## Hf<sub>4</sub>GaC<sub>2</sub>Te (P-6m2, No. 187)
r²SCAN results
density of electronic states at ε<sub>F</sub>: 0.19 per eV per atom

## Y2RuSn (P4/mmm)
r²SCAN results
density of electronic states at ε<sub>F</sub>: 0.38 per eV per atom

## TbCr<sub>4</sub>Al<sub>8</sub> (I4/mmm, No. 139)
r²SCAN results
density of electronic states at ε<sub>F</sub>: 0.28 per eV per atom

## Ca2RhGa (P21/m)
r²SCAN results
density of electronic states at ε<sub>F</sub>: 0.51 per eV per atom

## La<sub>3</sub>FeO<sub>7</sub> (Cmcm, No. 63)
r2SCAN+U results
density of electronic states at ε<sub>F</sub>: 0.21 per eV per atom

## Ti2CrB2 (P4/mbm)
r²SCAN results
density of electronic states at ε<sub>F</sub>: 0.41 per eV per atom

## Sc<sub>5</sub>Ni<sub>6</sub>Al (Immm, No. 71)
r²SCAN results
density of electronic states at ε<sub>F</sub>: 0.60 per eV per atom

## LaCo2SnSb (P4/nmm)
r²SCAN results
density of electronic states at ε<sub>F</sub>: 0.74 per eV per atom

## Mn<sub>2</sub>As<sub>3</sub> (C2/m, No. 12)
r²SCAN results
density of electronic states at ε<sub>F</sub>: 0.27 per eV per atom

## Y<sub>3</sub>Sc<sub>4</sub>Ir<sub>4</sub> (Immm, No. 71)
r²SCAN results
density of electronic states at ε<sub>F</sub>: 0.56 per eV per atom

## GaPS2Y4 (P2/m)
r²SCAN results
density of electronic states at ε<sub>F</sub>: 0.20 per eV per atom

## Sr<sub>2</sub>Mg<sub>12</sub>Al<sub>7</sub> (P-3, No. 147)
r²SCAN results
density of electronic states at ε<sub>F</sub>: 0.36 per eV per atom

## Cu<sub>10</sub>ZnAl<sub>6</sub> (P-31m, No. 162)
r²SCAN results
density of electronic states at ε<sub>F</sub>: 0.19 per eV per atom

## Tm<sub>2</sub>Pd<sub>2</sub>Pb (P4/mbm, No. 127)
r²SCAN results
density of electronic states at ε<sub>F</sub>: 0.53 per eV per atom

## Mo<sub>2</sub>CoRh (Pmmm, No. 47)
r²SCAN results
density of electronic states at ε<sub>F</sub>: 0.52 per eV per atom

## BaPtAuSb2 (P21/m)
r2SCAN+rVV10 results
density of electronic states at ε<sub>F</sub>: 0.48 per eV per atom

## Au<sub>8</sub>Zn<sub>5</sub>Ga (I-4, No. 82)
r²SCAN results
density of electronic states at ε<sub>F</sub>: 0.29 per eV per atom

## MnRh<sub>6</sub>Zn<sub>5</sub> (Cmmm, No. 65)
r²SCAN results
density of electronic states at ε<sub>F</sub>: 0.54 per eV per atom

## La<sub>6</sub>RhIn<sub>3</sub> (Pnnm, No. 58)
r²SCAN results
density of electronic states at ε<sub>F</sub>: 0.78 per eV per atom

## Ti<sub>4</sub>TaZn<sub>3</sub> (P4/mmm, No. 123)
r²SCAN results
density of electronic states at ε<sub>F</sub>: 0.60 per eV per atom

## Ba<sub>2</sub>CaLaS<sub>4</sub> (P2/m, No. 10)
r2SCAN+rVV10 results
density of electronic states at ε<sub>F</sub>: 0.25 per eV per atom

## KTe<sub>6</sub> (C2/c, No. 15)
r2SCAN+rVV10 results
density of electronic states at ε<sub>F</sub>: 0.13 per eV per atom

## WRh<sub>2</sub>Pd (Pmmn, No. 59)
r²SCAN results
density of electronic states at ε<sub>F</sub>: 0.66 per eV per atom

## Ca<sub>2</sub>NiSn<sub>3</sub> (Fmmm, No. 69)
r²SCAN results
density of electronic states at ε<sub>F</sub>: 0.45 per eV per atom